[In(C5H7O2)(H2O)4]²⁺(aq), octahedral, singlet, ligand bound by 2 carbonyl O; ligand, in any protonation state: acetylacetonate / ωB97M-V/SMD//B3LYP-D4 with no outer waters (remark: a structure keeps a stray imaginary mode) / Wiberg bond order from In to the ligand's carbonyl O: 0.41 / lowest In–O(H2O) WBI: 0.30 / max Wiberg BO for In–aqua bonds: 0.31